Calculated properties

a-Ta0.7Si0.3O2.35 on a 4H-SiC substrate was studied in r²SCAN with hybrid band edges (remark: a learned potential made the glass; this method failed a lab check: barrier for electrons), where its conduction band offset of the insulator with respect to the semiconductor equals 0.565 eV. F-43m GaP(110) on I-42d CuAlS2(110), fit 3 was studied in r²SCAN+rVV10, where its W_sep equals 0.56 J/m², its shortest interatomic distance across the interface equals 2.19 Å and its dipole at the interface equals -0.11 eV.